Simulation summary

LDA predicts that Ti₂V₂Au (I4/mmm, No. 139) has a theoretical energy band gap of 0.0 eV. TPSS gives ordered Ba₀.₅Ca₀.₅HN (I4₁md, No. 109) a formation energy from the elements of -0.6 eV atom⁻¹. SevenNet-l3i5 (machine-learned potential) gives CsZnGaF₆ (P312, No. 149) a VRH shear modulus G of 13.24 GPa, a Young's modulus (Voigt–Reuss–Hill average) of 35.16 GPa, a C11 of 66.89 GPa, a C12 of 34.25 GPa, a C13 of 19.31 GPa and a C33 of 41.80 GPa. LDA gives SrCdZn2Sn (Imm2) a V/N of 22 Å³/atom. PBEsol predicts that LaZnAsN (R3m, No. 160) has a direction-averaged resistivity scaling figure of merit (ρ0λ) of 15.72 10⁻¹⁶ Ω m², an in-plane ρλ product of 14.93 10⁻¹⁶ Ω m², a c-axis resistivity–mean free path product of 17.59 10⁻¹⁶ Ω m², a ν_VRH of 0.370, a longitudinal acoustic velocity (polycrystalline average) of 4.248 km s⁻¹ and a polycrystalline shear wave velocity of 1.932 km s⁻¹. PET-OMAD-S (machine-learned potential) predicts that BAlN₂ (R3m, No. 160) has a V/N of 8 Å³/atom. PBEsol+DMFT gives RhCu₂Al₄ (I4/mmm, No. 139) a largest screened d-shell local moment in the paramagnetic phase of 0.000 μ_B, a max. instantaneous d moment of 1.060 μ_B and a m*/m_band of 1.017. AM05 gives AgGaC₄P₂N₂ (Cmm2, No. 35) a mean electronic dielectric constant ε∞ of 2.832 and a directionally averaged long-wavelength refractive index of 1.683. HSE06 gives In7P2As4Sb (R3m) a formation energy from the elements of -0.3 eV atom⁻¹. r2SCAN+SOC predicts that In4AlGaN4Sb2 (P1) (remark: doubtful: it includes the strain energy of another functional's geometry) has a formation energy from the elements of -0.1 eV atom⁻¹. vdW-DF-C09 gives Sr₂SF₂ (P3̄m1, No. 164) a VRH shear modulus G of 34.68 GPa, a Young's modulus (Voigt–Reuss–Hill average) of 88.18 GPa, a C11 of 102.6 GPa, a C12 of 39.97 GPa and a C13 of 45.54 GPa. r2SCAN+rVV10 gives ordered MnCoHf₀.₅Zr₀.₅Si₂ (C222, No. 21) a formation energy from the elements of -0.6 eV atom⁻¹. r2SCAN predicts that BaSrCa2Si2 (Pmn21) has a softest optical mode frequency at q = 0 (negative if unstable) of 59.44 cm-1. r2SCAN+SOC predicts that ordered Sr₀.₅Ca₁.₅Pb₃Ga (R3m, No. 160) (remark: doubtful) has an electronic density of states near the Fermi level (within about 0.4 eV) of 0.440 states/eV per atom. PBEsol+SOC gives Mn₃Ge (Fm3̄m, No. 225) a theoretical energy band gap of 0.0 eV. Experimentally, Mn3Ge (phase not stated) has a band gap of 0 eV (a metal, no gap). PBEsol predicts that TiMnSn₂O₈ (Immm, No. 71) has a net magnetic moment μ of 0.2 μB/atom. AM05 predicts that ordered MgS₀.₂₅Te₀.₅Se₀.₂₅ (Pm, No. 6) has a theoretical energy band gap of 1.6 eV. r2SCAN gives Y₃TaSe₇ (Cmcm, No. 63) (remark: without LO-TO splitting) a highest Γ-point phonon frequency of 282 cm-1. r2SCAN gives NbAl (Fd-3m) an electronic density of states near the Fermi level (within about 0.2 eV) of 0.691 states/eV per atom and a mean Fermi velocity ⟨vF⟩ of 4.197 10⁵ m/s. r2SCAN gives Nb2PdSi2 (Immm) (-0.75% uniaxial strain along [100]) an electronic density of states near the Fermi level (within about 0.2 eV) of 0.310 states/eV per atom, an E_strain of 0.641 meV per atom and a longitudinal stress in uniaxial tension (+) or compression (−) of -1.734 GPa. PBEsol predicts that Ta₃Mo₂ (R3̄m, No. 166) has a V/N of 17 Å³/atom. MACE-MPA-0 (machine-learned potential) predicts that AuSbAs₂ (I4̄2d, No. 122) (remark: without LO-TO splitting) has a highest Γ-point phonon frequency of 187 cm-1. LDA gives BaCu4Sb2 (Cmmm) an electronic density of states near the Fermi level (within about 0.2 eV) of 0.371 states/eV per atom. LAK gives Ba₂Sc₂O₅ (P4/mmm, No. 123) (pressurized to 6 GPa) a V/N of 15 Å³/atom.